DFT results

## Pb₄SSe₂Te in P2/m, No. 10
PET-OMat-S (machine-learned potential) results
Voigt–Reuss–Hill shear modulus: 21.81 GPa
Young's modulus (Voigt–Reuss–Hill average): 56.24 GPa
Poisson's ratio νH in the Hill approximation: 0.289
longitudinal wave speed cL in a polycrystal: 3.078 km s⁻¹
speed of sound (shear waves, polycrystal): 1.676 km s⁻¹
θD from elastic constants: 177.9 K